{"compound": "KNiF2Cl2", "space_group": "P4/mmm, tetragonal", "system": "on the lattice of KTiF2Cl2", "method": "PBEsol", "density of states within about 0.2 eV of the Fermi energy [states/eV per atom]": 0.536}
{"compound": "NbSi", "space_group": "P213, cubic", "method": "HISS", "density of states within about 0.2 eV of the Fermi energy [states/eV per atom]": 0.274}